Simulation summary

Compound; Case; Theory; Remark; Axial ⁹¹Zr hyperfine coupling b (A∥ = a + 2b) [MHz]
monoclinic ZrO2; oxygen–oxygen defect pair (O_i–O_i), charge +1, spin 1/2, about C1 symmetry, nucleus: Zr with 8 O at 2.05 to 2.83 Å, 2.83 Å from the atom with the most spin; HSE06; the isotropic part lacks core polarization; -2.42